Relaxed structures from a DFT study of interstitial Li at the perfect screw dislocation in GaAs (F-43m)

They can include metastable forms and reference structures, such as a clean host or a free molecule. Learned potentials proposed many of the starting structures, and made any amorphous part.

The defect in the dipole's cell (As288Ga288Li, charge +1), relaxed in r2SCAN:
577
Lattice="21.2493 -19.6576 2.0034 20.655 19.6576 -2.0062 0 0 16.0337" pbc="T T T"
Ga 30.106 10.235 -0.974
As 27.775 9.467 -0.755
Ga 13.837 6.884 -0.675
As 13.842 9.339 -0.745
As 25.462 6.186 -0.563
Ga 16.154 10.175 -0.596
Ga 23.121 10.262 -0.568
As 16.153 12.631 -0.559
Ga 25.429 13.557 -0.594
As 18.508 6.123 -0.504
Ga 20.816 6.966 -0.488
As 20.808 9.421 -0.529
As 23.113 12.718 -0.506
Ga 18.462 13.473 -0.472
Ga 18.536 3.671 -0.36
As 18.439 15.927 -0.324
Ga 20.739 16.783 -0.295
Ga 40.735 0.401 0.026
As 20.663 19.231 -0.029
Ga 5.79 0.48 0.112
Ga 29.968 0.567 0.184
As 25.694 -3.662 0.39
Ga 14.122 -2.957 0.382
As 5.688 2.919 0.385
Ga 35.987 3.61 0.428
Ga 28.006 -2.825 0.475
As 33.674 2.734 0.598
Ga 8.004 3.691 0.621
As 11.854 -3.884 0.693
As 8.009 6.157 0.735
As 30.402 -6.954 0.841
Ga 11.812 -6.299 0.771
Ga 31.288 6.961 0.9
As 10.334 9.395 0.985
As 31.292 9.415 0.98
As 9.46 -6.97 1.118
Ga 10.329 6.933 1.065
Ga 32.711 -6.16 1.199
As 28.943 6.256 1.217
Ga 12.665 10.167 1.211
As 32.7 -3.672 1.288
As 12.726 2.781 1.331
Ga 28.943 3.836 1.3
Ga 26.612 10.284 1.291
As 15.016 6.088 1.375
Ga 24.295 7.003 1.448
As 17.323 9.377 1.426
As 24.293 9.457 1.421
As 26.615 12.743 1.363
Ga 14.98 13.445 1.43
Ga 7.04 -2.77 1.527
Ga 15.028 3.631 1.521
As 21.986 6.157 1.525
Ga 17.329 6.921 1.476
Ga 19.634 10.217 1.476
As 19.624 12.671 1.527
Ga 21.933 13.514 1.523
As 4.739 -3.642 1.585
Ga 35.033 -2.931 1.585
As 26.657 2.923 1.579
As 10.712 -0.571 1.659
As 19.707 2.85 1.681
Ga 22.005 3.704 1.664
As 21.899 15.966 1.681
As 34.892 -0.485 1.904
Ga 12.945 0.366 1.918
Ga 26.609 0.467 1.893
As 17.501 -0.455 2.024
As 24.352 -0.397 1.989
Ga 2.286 0.437 2.005
Ga 19.791 0.404 1.97
Ga 37.223 0.374 2.005
As 6.958 -0.335 2.095
As 20.01 -16.808 2.291
Ga 22.313 -15.955 2.307
As 22.197 -3.693 2.29
Ga 17.569 -2.905 2.275
Ga 24.497 -2.841 2.329
As 22.285 -13.501 2.444
As 19.922 -6.99 2.443
Ga 22.232 -6.147 2.448
As 15.269 -3.753 2.403
As 37.172 2.814 2.383
Ga 4.535 3.727 2.407
Ga 17.629 -12.744 2.49
Ga 24.596 -12.666 2.518
As 17.62 -10.286 2.542
As 24.592 -10.208 2.548
Ga 19.935 -9.446 2.492
Ga 15.281 -6.206 2.538
As 15.311 -13.584 2.587
As 26.907 -6.912 2.608
As 29.256 -3.637 2.615
Ga 10.612 -2.916 2.612
Ga 26.905 -9.369 2.682
As 9.175 3.009 2.723
Ga 32.48 3.64 2.735
Ga 12.968 -9.476 2.757
As 12.97 -7.028 2.772
Ga 29.236 -6.112 2.788
Ga 30.064 0.585 2.776
As 32.477 6.102 2.829
Ga 30.112 10.251 3.036
Ga 9.076 0.604 3.068
As 11.522 6.104 3.137
As 33.918 -7.037 3.199
Ga 8.288 -6.1 3.187
Ga 11.524 3.636 3.231
Ga 31.555 -2.946 3.347
As 30.127 2.993 3.257
Ga 13.839 6.914 3.337
Ga 27.771 7.021 3.266
As 13.831 9.376 3.268
As 27.782 9.472 3.268
As 8.314 -3.631 3.361
As 25.461 6.195 3.448
Ga 16.15 10.187 3.413
Ga 23.117 10.255 3.441
As 16.143 12.644 3.449
Ga 25.425 13.548 3.408
As 18.501 6.112 3.504
Ga 20.81 6.959 3.519
As 20.805 9.413 3.479
As 23.111 12.709 3.5
Ga 18.454 13.482 3.538
As 36.22 -3.756 3.57
Ga 3.544 -2.836 3.649
As 16.215 2.808 3.585
Ga 18.524 3.657 3.649
Ga 25.473 3.745 3.564
Ga 38.523 -2.907 3.697
As 23.177 2.892 3.689
As 18.425 15.937 3.688
Ga 20.727 16.79 3.719
As 38.455 -0.456 3.948
As 27.921 -0.34 3.89
As 3.387 -0.397 3.991
As 20.955 -0.426 3.997
Ga 16.262 0.37 3.967
Ga 23.226 0.444 3.96
Ga 40.75 0.402 4.002
As 20.636 19.238 3.995
As 13.936 -0.485 4.069
Ga 5.654 0.436 4.076
Ga 33.917 0.38 4.055
As 23.482 -16.773 4.287
Ga 18.831 -15.999 4.326
As 18.736 -3.729 4.294
Ga 21.034 -2.875 4.264
As 31.683 -0.584 4.272
Ga 18.761 -6.183 4.441
As 25.69 -3.645 4.396
Ga 14.078 -2.929 4.389
As 5.71 2.904 4.395
As 18.802 -13.543 4.472
As 25.762 -13.477 4.529
Ga 21.116 -12.699 4.457
As 21.105 -10.243 4.498
Ga 23.42 -9.404 4.536
As 16.453 -7.023 4.528
As 23.41 -6.945 4.477
Ga 27.993 -2.789 4.464
Ga 35.997 3.638 4.452
Ga 14.15 -12.762 4.637
Ga 16.459 -9.477 4.563
Ga 25.724 -6.107 4.568
As 33.688 2.79 4.633
Ga 28.075 -12.66 4.701
As 14.146 -10.312 4.71
As 28.075 -10.207 4.708
As 11.744 -3.664 4.678
Ga 7.998 3.829 4.681
Ga 11.76 -6.147 4.772
As 7.987 6.251 4.759
Ga 30.401 -9.432 4.938
As 30.41 -6.975 4.854
Ga 31.295 6.947 4.899
As 10.338 9.408 4.995
As 31.289 9.404 4.982
As 9.451 -6.945 5.135
Ga 10.333 6.949 5.071
Ga 32.762 -6.306 5.199
As 28.962 6.196 5.235
As 32.802 -3.886 5.276
Ga 28.933 3.756 5.348
Ga 12.664 10.178 5.253
Ga 26.6 10.29 5.299
As 12.719 2.731 5.369
As 15.011 6.07 5.379
As 17.321 9.374 5.43
As 24.288 9.452 5.431
As 26.599 12.74 5.376
Ga 7.06 -2.812 5.501
Ga 15.026 3.606 5.537
As 21.981 6.158 5.533
Ga 17.324 6.915 5.484
Ga 24.288 6.998 5.46
Ga 19.635 10.216 5.482
As 19.628 12.673 5.53
Ga 14.98 13.442 5.452
Ga 21.94 13.518 5.528
As 4.746 -3.657 5.585
Ga 35.074 -2.959 5.591
Li 29.686 0.807 5.607
As 26.63 2.929 5.588
Ga 9.041 0.552 5.673
As 19.704 2.85 5.686
Ga 22.002 3.706 5.669
As 21.911 15.974 5.682
As 35.138 -0.506 5.937
Ga 19.775 0.401 5.947
Ga 26.674 0.482 5.866
As 17.496 -0.463 5.971
As 6.832 -0.392 6.026
As 24.403 -0.396 5.989
Ga 2.278 0.436 6.05
Ga 37.385 0.377 6.019
Ga 12.85 0.326 6.133
As 20.009 -16.81 6.294
Ga 22.312 -15.962 6.31
As 22.204 -3.687 6.306
Ga 17.559 -2.91 6.27
Ga 24.507 -2.84 6.348
As 15.261 -3.763 6.384
As 37.199 2.811 6.386
Ga 4.532 3.726 6.389
As 22.287 -13.507 6.45
Ga 17.635 -12.733 6.501
Ga 24.598 -12.668 6.527
Ga 19.938 -9.44 6.504
As 19.926 -6.984 6.456
Ga 15.278 -6.216 6.533
Ga 22.237 -6.144 6.46
As 15.319 -13.566 6.608
As 17.624 -10.277 6.555
As 24.588 -10.213 6.556
As 26.897 -6.935 6.611
As 29.219 -3.665 6.598
Ga 12.964 -9.481 6.73
Ga 26.906 -9.395 6.684
As 12.96 -7.028 6.719
As 9.17 2.865 6.655
Ga 29.218 -6.128 6.786
Ga 10.61 -3.017 6.826
Ga 32.45 3.647 6.767
As 32.462 6.107 6.845
As 31.668 -0.604 6.947
Ga 30.106 10.234 7.044
As 10.696 -0.593 7.084
As 11.507 6.097 7.14
Ga 8.267 -6.108 7.209
Ga 31.556 -3.04 7.166
Ga 11.479 3.635 7.206
As 33.912 -7.025 7.269
As 30.132 2.861 7.324
Ga 13.838 6.885 7.341
Ga 27.762 7.025 7.258
As 13.842 9.339 7.271
As 27.774 9.468 7.262
As 8.271 -3.652 7.402
Ga 16.154 10.175 7.421
Ga 25.428 13.558 7.424
As 18.508 6.123 7.513
As 25.458 6.185 7.454
Ga 20.816 6.966 7.531
As 20.807 9.421 7.489
Ga 23.12 10.263 7.451
As 16.153 12.631 7.457
As 23.112 12.718 7.511
Ga 18.462 13.474 7.545
As 36.214 -3.761 7.605
Ga 3.561 -2.827 7.65
As 16.239 2.814 7.601
Ga 25.465 3.734 7.603
Ga 38.515 -2.909 7.721
As 23.166 2.888 7.694
Ga 18.535 3.671 7.657
As 18.439 15.928 7.692
Ga 20.739 16.783 7.722
Ga 33.828 0.346 7.87
As 38.452 -0.462 8.019
As 3.486 -0.384 8.004
As 20.925 -0.422 7.993
As 27.799 -0.384 7.958
Ga 16.426 0.378 7.971
Ga 23.213 0.44 7.952
Ga 40.735 0.401 8.042
As 20.663 19.231 7.986
As 14.186 -0.507 8.057
Ga 5.79 0.48 8.129
As 23.474 -16.77 8.299
Ga 18.844 -15.989 8.336
As 18.72 -3.723 8.299
Ga 21.02 -2.872 8.27
Ga 18.751 -6.179 8.449
As 25.697 -3.66 8.41
Ga 14.122 -2.957 8.398
Ga 30.024 0.527 8.444
As 5.688 2.919 8.402
Ga 35.991 3.614 8.445
As 18.811 -13.538 8.48
As 25.764 -13.476 8.54
Ga 21.122 -12.698 8.463
As 21.109 -10.243 8.506
Ga 23.422 -9.406 8.546
As 16.439 -7.016 8.538
As 23.411 -6.95 8.487
Ga 28.009 -2.817 8.494
Ga 16.449 -9.473 8.573
Ga 25.725 -6.118 8.576
As 33.676 2.745 8.615
Ga 8.004 3.691 8.638
Ga 14.137 -12.745 8.65
Ga 28.071 -12.638 8.745
As 14.125 -10.284 8.719
As 28.076 -10.187 8.734
As 11.853 -3.885 8.709
Ga 11.811 -6.299 8.788
As 8.009 6.157 8.752
As 30.403 -6.953 8.859
Ga 31.288 6.954 8.917
Ga 30.409 -9.42 8.95
As 10.335 9.395 9.002
As 31.291 9.41 8.996
As 9.46 -6.971 9.135
Ga 10.329 6.933 9.082
Ga 32.711 -6.157 9.217
As 28.943 6.24 9.227
Ga 12.665 10.166 9.227
As 32.698 -3.667 9.312
As 12.726 2.781 9.348
Ga 28.923 3.818 9.316
Ga 26.612 10.282 9.31
As 15.016 6.088 9.392
As 17.322 9.377 9.443
As 24.293 9.455 9.438
As 26.615 12.741 9.381
Ga 14.981 13.445 9.447
Ga 7.04 -2.77 9.544
Ga 15.029 3.631 9.538
As 21.986 6.157 9.543
Ga 17.329 6.921 9.493
Ga 24.294 7.002 9.468
Ga 19.634 10.217 9.494
As 19.624 12.671 9.544
Ga 21.933 13.514 9.54
As 4.739 -3.641 9.602
Ga 35.033 -2.93 9.601
As 26.644 2.904 9.595
As 10.712 -0.571 9.677
As 19.706 2.85 9.698
Ga 22.004 3.703 9.684
As 21.898 15.966 9.698
As 34.896 -0.484 9.928
Ga 12.946 0.366 9.935
Ga 26.598 0.441 9.908
As 17.5 -0.456 10.042
As 24.337 -0.402 9.999
Ga 2.286 0.437 10.021
Ga 19.789 0.403 9.989
Ga 37.225 0.376 10.024
As 6.957 -0.335 10.112
As 20.01 -16.807 10.308
Ga 22.313 -15.954 10.324
As 22.192 -3.696 10.307
Ga 17.568 -2.906 10.293
Ga 24.491 -2.843 10.346
As 15.268 -3.755 10.42
As 37.172 2.815 10.401
Ga 4.535 3.727 10.424
As 22.285 -13.501 10.461
Ga 17.63 -12.743 10.507
Ga 24.597 -12.666 10.535
Ga 19.934 -9.446 10.509
As 19.921 -6.991 10.46
Ga 22.23 -6.149 10.464
As 15.312 -13.582 10.605
As 17.62 -10.286 10.559
As 24.593 -10.207 10.565
As 26.909 -6.91 10.626
Ga 15.279 -6.208 10.555
As 29.265 -3.632 10.632
Ga 10.612 -2.917 10.629
Ga 26.906 -9.368 10.699
As 9.175 3.009 10.74
Ga 12.967 -9.478 10.774
As 12.969 -7.03 10.789
Ga 29.239 -6.107 10.805
Ga 32.486 3.646 10.755
As 32.478 6.107 10.849
Ga 30.007 0.622 11.036
Ga 9.076 0.604 11.085
Ga 30.111 10.248 11.053
As 33.919 -7.038 11.216
Ga 8.288 -6.101 11.204
Ga 11.524 3.636 11.248
As 11.522 6.104 11.154
As 30.13 3.027 11.271
Ga 27.777 7.008 11.287
As 13.831 9.375 11.284
As 27.783 9.462 11.283
As 8.314 -3.631 11.378
Ga 31.563 -2.931 11.379
Ga 13.839 6.913 11.353
Ga 16.15 10.187 11.429
Ga 25.425 13.548 11.425
As 18.501 6.112 11.521
As 25.463 6.19 11.464
Ga 20.81 6.958 11.537
As 20.805 9.413 11.496
Ga 23.117 10.254 11.459
As 16.143 12.644 11.465
As 23.111 12.708 11.517
As 36.221 -3.756 11.586
As 16.216 2.808 11.602
Ga 25.474 3.739 11.586
Ga 18.454 13.482 11.555
Ga 38.523 -2.907 11.714
Ga 3.544 -2.835 11.666
As 23.178 2.888 11.706
Ga 18.525 3.656 11.667
As 18.425 15.937 11.705
Ga 20.727 16.79 11.736
As 27.886 -0.346 11.9
As 38.458 -0.455 11.965
As 3.386 -0.397 12.008
As 20.957 -0.426 12.015
Ga 16.263 0.37 11.986
Ga 23.231 0.441 11.983
Ga 40.752 0.402 12.018
As 20.637 19.238 12.012
As 13.937 -0.485 12.087
Ga 5.654 0.436 12.093
Ga 33.913 0.377 12.075
As 23.482 -16.773 12.304
Ga 18.831 -15.998 12.343
As 18.736 -3.729 12.311
Ga 21.033 -2.875 12.282
As 31.686 -0.581 12.345
As 25.686 -3.645 12.412
Ga 14.078 -2.929 12.406
As 5.71 2.904 12.412
As 18.802 -13.543 12.489
As 25.762 -13.477 12.546
Ga 21.116 -12.699 12.474
As 21.105 -10.243 12.515
As 16.453 -7.023 12.545
As 23.409 -6.946 12.494
Ga 18.761 -6.182 12.458
Ga 27.989 -2.786 12.472
Ga 35.993 3.637 12.47
Ga 16.459 -9.476 12.58
Ga 23.419 -9.404 12.553
Ga 25.723 -6.107 12.585
Ga 14.15 -12.76 12.656
Ga 28.075 -12.66 12.717
As 14.146 -10.31 12.727
As 28.075 -10.207 12.725
As 11.744 -3.665 12.695
As 33.685 2.789 12.655
Ga 7.998 3.828 12.698
Ga 11.759 -6.149 12.789
As 7.987 6.25 12.775
As 30.41 -6.974 12.871
Ga 31.284 6.944 12.92
Ga 30.401 -9.431 12.954
As 10.338 9.408 13.012
As 31.288 9.402 12.999
Ga 10.333 6.949 13.088
As 9.451 -6.948 13.152
Ga 32.763 -6.31 13.216
As 32.807 -3.892 13.296
As 28.96 6.173 13.253
Ga 12.664 10.175 13.27
Ga 26.602 10.286 13.314
As 12.72 2.731 13.386
Ga 28.941 3.716 13.369
As 15.011 6.071 13.396
As 17.321 9.374 13.446
As 24.289 9.45 13.447
As 26.6 12.737 13.391
Ga 7.06 -2.813 13.518
Ga 17.324 6.915 13.501
Ga 24.291 6.996 13.476
Ga 19.635 10.216 13.499
As 19.628 12.673 13.547
Ga 14.981 13.441 13.47
Ga 21.94 13.518 13.544
As 4.746 -3.658 13.602
Ga 35.076 -2.96 13.608
As 26.634 2.926 13.605
Ga 15.026 3.606 13.554
As 21.983 6.157 13.55
Ga 9.04 0.552 13.69
As 19.707 2.849 13.703
Ga 22.006 3.705 13.687
As 21.911 15.973 13.699
Ga 26.716 0.489 13.877
As 17.5 -0.463 13.989
As 35.146 -0.508 13.95
As 6.832 -0.393 14.043
As 24.425 -0.385 14.004
Ga 19.78 0.401 13.966
Ga 37.389 0.377 14.035
Ga 12.85 0.325 14.15
Ga 2.278 0.437 14.067
As 20.009 -16.81 14.311
Ga 22.312 -15.962 14.327
As 22.206 -3.685 14.322
Ga 17.56 -2.91 14.287
As 15.262 -3.763 14.401
Ga 24.507 -2.829 14.361
As 37.198 2.811 14.403
Ga 4.532 3.726 14.406
As 22.287 -13.507 14.467
Ga 17.634 -12.733 14.519
Ga 24.598 -12.667 14.544
Ga 19.938 -9.439 14.521
As 19.927 -6.983 14.473
Ga 22.238 -6.142 14.476
As 15.319 -13.566 14.626
As 17.625 -10.277 14.572
As 24.588 -10.213 14.573
As 26.897 -6.935 14.627
Ga 15.278 -6.215 14.55
As 29.219 -3.663 14.61
Ga 12.962 -9.481 14.748
Ga 26.906 -9.394 14.7
As 12.96 -7.028 14.736
As 9.17 2.865 14.672
Ga 29.217 -6.124 14.802
Ga 10.61 -3.018 14.842
Ga 32.447 3.65 14.792
As 31.667 -0.61 14.912
As 32.462 6.11 14.863
As 10.696 -0.593 15.1
Ga 8.267 -6.109 15.225
Ga 31.557 -3.038 15.179
Ga 11.479 3.635 15.223
As 11.507 6.097 15.157
As 33.913 -7.029 15.285
As 30.126 2.896 15.348
Ga 27.767 7.023 15.269
As 8.271 -3.653 15.419
As 36.215 -3.762 15.623
As 16.24 2.814 15.618
Ga 25.47 3.735 15.614
Ga 38.515 -2.91 15.738
Ga 3.56 -2.827 15.667
As 23.172 2.888 15.712
Ga 33.818 0.332 15.872
As 38.453 -0.462 16.037
As 3.486 -0.384 16.021
As 20.935 -0.421 16.012
As 27.767 -0.4 15.978
Ga 16.426 0.379 15.988
Ga 23.228 0.439 15.964
As 14.187 -0.507 16.073
As 23.474 -16.77 16.316
As 18.722 -3.722 16.317
Ga 21.023 -2.87 16.286
Ga 18.843 -15.989 16.353
As 18.811 -13.538 16.496
Ga 21.121 -12.698 16.48
As 21.108 -10.244 16.523
As 23.409 -6.951 16.504
Ga 18.752 -6.177 16.465
As 25.764 -13.476 16.557
Ga 16.449 -9.472 16.59
Ga 23.421 -9.407 16.562
As 16.441 -7.015 16.555
Ga 25.722 -6.119 16.591
Ga 14.136 -12.744 16.668
As 14.126 -10.283 16.736
Ga 28.071 -12.638 16.762
As 28.075 -10.188 16.75
Ga 30.408 -9.42 16.967
